{"compound": "tetragonal Rb2CaMgSb2", "space_group": "#115", "system": "uniaxial ε_[001] = +1%, ε⊥ = 0", "method": "MS2", "theoretical energy gap [eV]": 1.54}
{"compound": "hexagonal CaCdOS", "space_group": "#186", "method": "PBEsol", "Debye temperature from elastic wave velocities [K]": 323.3}
{"compound": "rhombohedral PbNiC2O6", "space_group": "#166", "system": "under 7.5 GPa", "method": "HSE06", "total magnetic moment per atom [μB/atom]": 0.20}
{"compound": "full-Heusler MnCo2Ge", "system": "-1.6% (001) biaxial strain", "method": "r2SCAN", "ρ [g/cm^3]": 8.989, "average distance from each atom to its closest neighbor [Å]": 2.452, "shortest Ge–neighbor distance in the first coordination shell [Å]": 2.452, "longest Ge bond length in the first coordination shell [Å]": 2.452, "(001) out-of-plane strain [%]": 1.866}
{"compound": "hexagonal ordered Ba0.5Sr0.5O", "space_group": "#187", "system": "ε_[11-20] = +1%, uniaxial", "method": "PBEsol", "static relative permittivity": 18.9}
{"compound": "tetragonal Ta3Ru", "space_group": "#123", "system": "+1.5% (001) biaxial strain", "method": "HSE06", "DOS near EF (about ±0.2 eV) [states/eV per atom]": 0.265, "Fermi-surface average of vF [10⁵ m/s]": 8.248}
{"compound": "tetragonal Hf6Ga2C", "space_group": "#123", "method": "PBEsol", "E_form [eV per atom]": -0.42}
{"compound": "MgB2Te4", "space_group": "I4/m", "method": "r2SCAN", "volume per atom [Å³/atom]": 26.7}
{"compound": "Nb2V2B3", "space_group": "C2/m", "method": "PBEsol", "frequency of the lowest Γ-point optical mode (negative values denote imaginary frequencies) [cm^-1]": 172.1}
{"compound": "Sr3MgFe2O9", "space_group": "P-3m1", "method": "r2SCAN", "effective mass of electrons [m_e]": 0.59}
{"compound": "SrYAgSe3", "space_group": "Cmcm", "system": "+1.5% biaxial strain in the (100) plane, other dimensions held", "method": "HSE06", "theoretical energy gap [eV]": 2.25}
{"compound": "α-AgSbS2", "space_group": "C2/c", "system": "-1.2% biaxial strain in the (100) plane", "method": "PBEsol", "theoretical minimum direct band gap [eV]": 1.180, "lab value": "unstrained AgSbS2 (miargyrite, C2/c): band gap = 1.7 eV"}